Computed values

When the (001) facet of monoclinic lanthanum tantalate (slab thickness = 11.5 Å) is calculated with MACE-MPA-0 (machine-learned potential), the surface energy is 0.9 J/m².
When the (010) facet of monoclinic Ag3 Ca1 Ga3 (P21/m) (slab thickness = 10.9 Å) is calculated with HSE12s (remark: doubtful: it includes the strain energy of another functional's geometry), the surface energy is 0.7 J/m².